Calculated properties

Ba₂GaIrO₂ in No. 129 by r2SCAN -> formation energy -1.94 eV/atom
InLi₃Se₄SiTe in No. 4 by r2SCAN -> density 3.92 g/cm³, energy above competing phases 59 meV/atom, cohesive energy 3.34 eV/atom
GaSe₂ in No. 2 by r2SCAN+rVV10 -> formation energy -0.49 eV/atom
La2IrTa3O12 in P-1, (011) surface by r2SCAN -> surface energy 1.10 J/m2
ordered GaTe₀.₃₇₅S₀.₆₂₅(0001) surface in No. 160 by r2SCAN+rVV10 -> surface energy 0.13 J/m2
K₁₁N₃₆Zr₂₄(11-20) surface in No. 162 by r2SCAN -> surface energy 1.68 J/m2
Zr2IrPd2Cd2 in I4/mmm, (001) surface by r2SCAN -> surface energy 0.80 J/m2
CaVO3 in R-3c by PBEsol -> density 4.41 g/cm³, energy above competing phases 6 meV/atom, states at Fermi level 0.34 per eV per atom; vs experiment: CaVO3 (perovskite type, Pnma): density 4.291 g/cm³ (X-ray cell volume)
N₃SmZr₂ in No. 12 by r2SCAN -> shear modulus 149 GPa, Young's modulus 365 GPa
Zr2O in P-3m1, no spin by r2SCAN -> density 6.83 g/cm³, cohesive energy 6.65 eV/atom, states at Fermi level 0.279 per eV per atom
AlMgSbSe in No. 29 by HSE06 -> calculated least direct gap 2.56 eV, calculated band gap with spin-orbit coupling 2.32 eV
BeHf4Zr2Cl12 in P1 by HSE06 -> calculated band gap 1.61 eV